DFT results

CsKPt$_3$Se$_4$ (space group Fmm2) | BEEF-vdW | compression modulus: 16 GPa
CaAg$_2$Sn (space group P4/mmm) | HSE | compression modulus: 53 GPa